Calculated properties

| compound | case | theory | remark | minimum adsorbate–surface O–Ru distance [Å] |
|---|---|---|---|---|
| O adatom on the Ru(10-15) surface with an initial CO areal density of 8.9 nm⁻² | 1.35 nm² cell | rev-vdW-DF2 | the layer rearranges into a higher form than its reference, and a lower one may exist; the search may have missed a lower arrangement of the layer | 1.90 |